compound  system  theory  remark  coverage-induced shift of the transition-state energy from its clean-surface value, both relative to the gas phase [eV]
reaction cyclo[C(CCH)CHCHCHCHCH]* → cyclo[C(CCH)CCHCHCHCH]* + H* on Mo(110) precovered with 10.7 O per nm²  surface cell area 1.12 nm²  optB88-vdW//rev-vdW-DF2  the same calculation in rev-vdW-DF2 missed its lab check on clean surfaces' barriers; the layer has a lower arrangement that the search missed; the layer rearranges into a higher form than its reference, and a lower one may exist  2.07